Computed values

Within r²SCAN+rVV10, a gain peak (mostly the O-H stretch of hydrogen-bonded OH bonded to Si; the lower in wavenumber of 2 such) in the infrared difference spectrum (after less before, reacting groups only, field normal to the surface, 20 cm-1 line width) of the step O-H* + Si(nPr)(OMe)3 → O-Si(OMe)3* + C3H8 on amorphous SiO2 with a surface OH density of 4.1 nm⁻² (1.5 nm² cell) (remark: such values missed their lab check in r2SCAN+rVV10; one small patch, and a learned potential made the glass; the product may have lower forms) is found to have a vibrational frequency in the harmonic approximation of 3368 1/cm.
Within RPBE at r²SCAN's lattice, H_i–N_O in polar orthorhombic HfO2 (Pca21) (charge +2, at a 3-fold site of O, C1 symmetry, local vibrational mode: the 3rd highest of 4, a bend or wag of H across its bond to N) is found to have a vibrational frequency in the harmonic approximation of 888 1/cm.